{"formula": "NaPaF6", "sg": "P42/m", "xc": "r²SCAN+rVV10", "magnetic moment per atom [Bohr magnetons per atom]": 0.0}
{"formula": "RbTaMoSe4", "sg": "Pmm2", "xc": "r²SCAN+rVV10", "elastic shear modulus [GPa]": 26, "Young's modulus of elasticity [GPa]": 66}
{"formula": "ZnPtV2O8", "sg": "Pnnm", "xc": "r²SCAN+U", "magnetic moment per atom [Bohr magnetons per atom]": 0.0}
{"formula": "Al2BiAs", "sg": "I-42d", "xc": "a search for surface states (r²SCAN+rVV10)", "remark": "may differ on a face or cut of like energy; a narrow gap among heavy atoms, without spin-orbit coupling", "semilocal-DFT surface bandgap [eV]": 0.83}
{"formula": "RaNbO3", "sg": "Cmcm", "case": "no spin", "xc": "r²SCAN+rVV10", "enthalpy of formation [eV/atom]": -3.1}
{"formula": "La3InO6", "sg": "Cmc21", "xc": "r²SCAN+rVV10", "enthalpy of formation [eV/atom]": -3.3}
{"formula": "Sr3Bi2O", "sg": "Cmcm", "case": "(110)-oriented surface", "xc": "r²SCAN+rVV10", "surface formation energy [J m-2]": 0.7}
{"formula": "Cd4Te3S", "sg": "R3m", "xc": "r²SCAN+rVV10", "ρ_calc [g/cm^3]": 5.60, "energy above the convex hull of competing phases [meV atom⁻¹]": 37, "cohesive energy per atom [eV/atom]": 2.54}
{"formula": "Nb3V5O20", "sg": "P4", "xc": "r²SCAN+rVV10", "cell volume per atom [Å^3/atom]": 12}
{"formula": "La2O2Te", "sg": "I4/mmm", "xc": "r²SCAN", "enthalpy of formation [eV/atom]": -3.3}
{"formula": "Na2BaTe2", "sg": "P-3m1", "case": "(01-13)-oriented surface", "xc": "r²SCAN", "surface formation energy [J m-2]": 0.3}
{"formula": "BaTiN2", "sg": "Cmce", "xc": "r²SCAN+rVV10", "ρ_calc [g/cm^3]": 5.04, "energy above the convex hull of competing phases [meV atom⁻¹]": 37, "cohesive energy per atom [eV/atom]": 5.74}
{"formula": "Nb3Se4", "sg": "P63/m", "case": "(10-10)-oriented surface", "xc": "r²SCAN", "meta-GGA (r2SCAN) adsorption energy for *H [eV]": -1.00, "meta-GGA (r2SCAN) adsorption energy for *N [eV]": -1.97, "difference in adsorption energies (H minus N) at the r²SCAN level [eV]": 0.96}
{"formula": "GaAl5O9", "sg": "P-3", "xc": "r²SCAN", "enthalpy of formation [eV/atom]": -3.1}
{"formula": "Na2InGaGe4N8", "sg": "Pc", "xc": "r²SCAN+rVV10", "magnetic moment per atom [Bohr magnetons per atom]": 0.0}
{"formula": "CsMgScSe2S", "sg": "Cmcm", "case": "(010)-oriented surface", "xc": "band alignment in G0W0 (on r²SCAN's bands)", "G₀W₀ ionization energy (IE) of the lowest-energy facet [eV]": 4.39, "G0W0 electron affinity [eV]": 0.70}